[r2SCAN] Co₂Ni₅Pt (No. 71): magnetic moment = 0.97 μB per atom
[r2SCAN+rVV10] KAuUTe₃ (No. 63): magnetic moment = 0.00 μB per atom
[r2SCAN+U] FePtGaO₆ (No. 163): magnetic moment = 0.00 μB per atom
[r2SCAN+U] Pu₂Br₃Cl (No. 12): magnetic moment = 2.00 μB per atom
[r2SCAN] CoHf2N2 (I4/mmm): magnetic moment = 0.16 μB per atom
[r2SCAN+U] FeV(PO4)2F2 (P-1): magnetic moment = 0.00 μB per atom
[r2SCAN] MnGa₂AlSe₆ (No. 15): magnetic moment = 0.40 μB per atom
[r2SCAN+U] Mn₃VO₈ (No. 36): magnetic moment = 0.00 μB per atom
[r2SCAN] Na₂Mn₂CrS₆ (No. 12): magnetic moment = 0.91 μB per atom
[r2SCAN] hollandite KIr₄O₈ (No. 12): magnetic moment = 0.00 μB per atom
[r2SCAN] Na₃Cd₂NpS₆ (No. 12): magnetic moment = 0.00 μB per atom
[r2SCAN+U+rVV10] RbFe₂Cl₈ (No. 12): magnetic moment = 0.00 μB per atom
[r2SCAN] Ba₃Sr₄Ag₂ (No. 12): magnetic moment = 0.00 μB per atom
[r2SCAN+U] MgNb₄VO₁₂ (No. 1): magnetic moment = 0.00 μB per atom
[r2SCAN+U] Bi₂CuPdO₆ (No. 14): magnetic moment = 0.00 μB per atom
[r2SCAN] Sc₆RuGe₂ (No. 189): magnetic moment = 0.09 μB per atom